compound & symmetry & case & functional & result \\
\hline
Au1 Hf1 Ni4 & F-43m & - & HISS+SOC & average DOS within approximately ±0.2 eV of the Fermi level 0.418 states/eV per atom \\
Au2 La1 Li2 & I4/mmm & +1.6% (001) biaxial strain & PBEsol+D3(BJ) & average DOS within approximately ±0.2 eV of the Fermi level 0.452 states/eV per atom; E$_{strained}$ − E$_{unstrained}$ 2.802 meV per atom; direction-averaged in-plane stress σ$_{ip}$ (positive for tension) 1.528 GPa \\
TaNbPd4 & Cmmm & +1% biaxial strain in the (001) plane & HSE06 & average DOS within approximately ±0.2 eV of the Fermi level 0.352 states/eV per atom; E$_{strained}$ − E$_{unstrained}$ 4.197 meV per atom; direction-averaged in-plane stress σ$_{ip}$ (positive for tension) 4.170 GPa \\
Cu3 O6 Sc1 & Cmmm & -1% [010] uniaxial strain & PBEsol & average DOS within approximately ±0.2 eV of the Fermi level 0.677 states/eV per atom; E$_{strained}$ − E$_{unstrained}$ 0.805 meV per atom; tension-positive uniaxial stress -2.378 GPa \\
La3 Mg2 Sn1 & Cmmm & +2.4% [010] uniaxial strain & M06-SX & average DOS within approximately ±0.2 eV of the Fermi level 0.589 states/eV per atom \\
Mn1 Mo1 P2 & P6$_{3}$/mmc & - & AM05 & average DOS within approximately ±0.2 eV of the Fermi level 0.502 states/eV per atom; spin polarization near E$_{F}$ -16.23 %; maximum atom-resolved spin moment 1.445 Bohr magnetons \\
Mo2 V5 & I4/mmm & - & HSE06 & average DOS within approximately ±0.2 eV of the Fermi level 0.935 states/eV per atom \\
Ge1 Hf1 Ru4 Zn2 & P4/mmm & - & PBEsol & average DOS within approximately ±0.2 eV of the Fermi level 0.979 states/eV per atom; Voigt–Reuss–Hill shear modulus 97.32 GPa; aggregate Young's modulus Y (VRH) 254.4 GPa; elastic stiffness coefficient c$_{11}$ 360.8 GPa; elastic stiffness coefficient c$_{12}$ 120.2 GPa; elastic stiffness coefficient c$_{13}$ 175.0 GPa \\